Compound, Symmetry, Case, Theory, Remark, Result, observed
Fe3Co2NiGe3, No. 38, -, r2SCAN meta-GGA, -, magnetization M 1.0 μB/atom, -
Lu2MoO6(101) surface, No. 121, film thickness 3.9 Å, HSE06 hybrid DFT, -, theoretical E_gap 5.1 eV, -
Ti8NbWN10, No. 65, -, PET-OMAD-S (machine-learned potential), -, ΔEf -1.7 eV/atom, -
TaSn2S3Se3, No. 156, "neutral V_Ta, vs. pure elements, 36 atoms/cell", HSE06+D3(BJ), doubtful: it includes the strain energy of another functional's geometry, energy of formation 3.3 eV, -
Cs2SrSn2Se4(010) surface, No. 12, film thickness 4.2 Å, HISS, "doubtful: the cells may differ in a second way, such as a distortion that only some of them made, so their differences needn't come from the stated change", theoretical E_gap 1.9 eV, -
InAlTe3, No. 9, "Cd_Al, 1 in every 6 substituted", DFT-LDA, -, theoretical widest DOS gap near the Fermi level EF 0.732 eV; theoretical electronic gap between occupied and empty levels 0.000 eV, -
Sr2Pd2Au2As2BiSb, Imma, -, HSE06 hybrid DFT, -, theoretical E_gap 0.0 eV, -
A15 Nb3Ir, -, "Na_Ir, 1 in every 8 substituted", DFT (PBEsol), -, substitution energy E_sub 5.5 eV, -
RhSbSe4, No. 12, "sheet, 2-layer slab", HSE06+D3, -, CBM depth below vacuum 4.8 eV, -
Sc2InN, Cmcm, -, HSE12, -, theoretical E_gap 0.0 eV, -
geikielite (magnesium titanate), No. 148, "Cu_Ti, Cu doping level: 12.5%", DFT (PBEsol), -, theoretical widest DOS gap near the Fermi level EF 2.387 eV; theoretical electronic gap between occupied and empty levels 0.000 eV, "undoped MgTiO3 (geikielite, R-3): band gap 3.7 eV"
MgCdZnTe3(100) surface, No. 44, film thickness 8.9 Å, v2-sregTM, -, CBM depth below vacuum 3.5 eV, -
Ca4Pt3(10-11) surface, No. 166, film thickness 8.3 Å, HSE06 hybrid DFT, doubtful: it includes the strain energy of another functional's geometry, surface energy per unit area 0.8 J/m2, -
SnSb3, No. 166, "Si_Sb, 1 in every 24 substituted", r2SCAN meta-GGA, -, "a 8.586 Å; c-axis lattice parameter 11.40 Å; doped-site bond distance d_avg, averaged over the 6 nearest neighbours 2.990 Å; volume change per atom -2.175 %", -
Pt2ZnGe2(11-20) surface, No. 164, film thickness 8.6 Å, HISS, doubtful: it includes the strain energy of another functional's geometry, surface energy per unit area 0.8 J/m2, -
CoNi3B2, No. 42, -, DFT-LDA, -, electronic DOS in a window of about ±0.4 eV centered on the Fermi energy 0.761 states/eV per atom; spin polarization near the Fermi level -19.49 %; largest single-site spin moment (m_max) 0.694 μB, -
NbMnFeAl, No. 216, -, r2SCAN meta-GGA, -, magnetization M 1.1 μB/atom, -
HfSeH2, No. 166, "sheet, 3-layer slab", r²SCAN+D3(BJ), -, mh* (harmonic average over directions) 0.483 m_0, -
CsLi2BiBr6, R-3, "Ti substituting for Bi, 1 in 4", BEEF-vdW, doubtful: it includes the strain energy of another functional's geometry, substitution energy E_sub -1.5 eV, -
LaH2Cl, R-3m, "sheet, 2 layers", TASK, -, ionization potential (IP) 6.5 eV, -
ScTiNi(10-10) surface, No. 189, film thickness 9.1 Å, r2SCAN meta-GGA, -, electron work function 3.5 eV, -
gallium arsenide (GaAs), -, "Cl_As, 1 in every 27 substituted", BEEF-vdW, -, theoretical widest DOS gap near the Fermi level EF 0.264 eV; theoretical electronic gap between occupied and empty levels 0.000 eV, "undoped GaAs (zincblende, F-43m): band gap 1.43 eV"
B11 TiAg, P4/nmm, "Sb substituting for Ti, 1 in 16", SOGGA, doubtful: it includes the strain energy of another functional's geometry, substitution energy E_sub -0.4 eV, -
YAlSi, No. 189, -, DFT-LDA, doubtful: it includes the strain energy of another functional's geometry, ΔEf -0.6 eV/atom, -
SrVO3, P21/m, "(010) surface, 7.9 Å film", PBEsol+U, -, magnetization M 0.2 μB/atom, -
Cr2B, I4/mcm, "(100) surface, 7.6 Å film", DFT (PBEsol), -, electronic DOS in a window of about ±0.2 eV centered on the Fermi energy 0.927 states/eV per atom; spin polarization near the Fermi level 9.27 %; largest single-site spin moment (m_max) 1.289 μB, -
Zr4CuGa, No. 124, -, r2SCAN meta-GGA, -, c11 146.6 GPa; c12 101.4 GPa; c13 99.95 GPa; c33 100.0 GPa; c44 31.74 GPa, -
Ru3RhCo3(11-20) surface, No. 160, film thickness 3.9 Å, DFT (PBEsol), -, electronic DOS in a window of about ±0.2 eV centered on the Fermi energy 1.631 states/eV per atom; spin polarization near the Fermi level -20.52 %; largest single-site spin moment (m_max) 1.763 μB, -
sodium tetrathiotantalate (Na3TaS4), No. 121, "(100) facet, film thickness 15.4 Å", r²SCAN+SOC, doubtful: it includes the strain energy of another functional's geometry, surface energy per unit area 0.4 J/m2, -
Bi3SbSi6S18, No. 143, -, PET-MAD-S 1.6 (machine-learned potential), -, average volume per atom 27 Å^3/atom, -
Ca2LaGa6, P6/mmm, "(10-10) surface, 6.4 Å film", r2SCAN meta-GGA, -, surface energy per unit area 1.2 J/m2, -
TaW3S7Se, No. 8, "neutral V_S (site 2 of 7), cell size N_atoms = 24", r²SCAN+D3(BJ), -, average outward movement of the atoms coordinating the defect site -0.037 Å; displacement d_max of the most displaced host atom 0.046 Å, -